Computed values

| Formula | Symmetry | Case | Theory | Result |
|---|---|---|---|---|
| Al$_3$CoRhRu | P3m1 | (11$\bar{2}$0) facet, 8.3 Å thick film | r2SCAN+rVV10 | density of states within about 0.2 eV of the Fermi energy 0.543 states/eV per atom |
| MgZrSn | - | (001) film, about 8 Å thick (on the ordered crystal's own axes) | HSE | density of states within about 0.2 eV of the Fermi energy 0.528 states/eV per atom |
| Ni3ZnAl2 | P4/mmm | (110) surface, 6.1 Å film | GGA-PBEsol | density of states within about 0.2 eV of the Fermi energy 0.423 states/eV per atom |
| VTi$_2$Si$_6$ | C222 | (001) facet, 19.4 Å thick film | TASK | density of states within about 0.2 eV of the Fermi energy 0.386 states/eV per atom |
| WRuO$_5$ | Pmma | (100) facet, 5.8 Å thick film | GGA-PBEsol | density of states within about 0.2 eV of the Fermi energy 0.590 states/eV per atom |
| CuCo$_4$ | R$\bar{3}$m | - | r²SCAN | density of states within about 0.2 eV of the Fermi energy 0.638 states/eV per atom; spin polarisation near the Fermi level -59.89 %; highest spin magnetic moment among all atomic sites 1.843 μ_B |
| Cr$_4$V$_3$ | R3m | (11$\bar{2}$0) facet, 6.1 Å thick film | HSE | density of states within about 0.2 eV of the Fermi energy 0.782 states/eV per atom |
| iridium (Ir) | R$\bar{3}$m | (10$\bar{1}$1) facet, 11.7 Å thick film | SG4 | density of states within about 0.2 eV of the Fermi energy 1.273 states/eV per atom |